Calculated properties

* amorphous InZnO_x (In/Zn = 1/3), O atom (bonded to 1 In and 3 Zn; 2.95 Å from the defect) at an O vacancy holding one H (charge +1; as H on metal; the missing O was bonded to 1 In and 3 Zn; nearest metals In at 1.9 Å, Zn at 2.0 Å, Zn at 2.0 Å, Zn at 2.3 Å and Zn at 3.4 Å): HSE06 on r²SCAN geometries (remark: such values missed their lab check; a learned potential made the glass; includes a lasting rearrangement of the glass) quadrupole coupling C_Q of ¹⁷O 2.77 MHz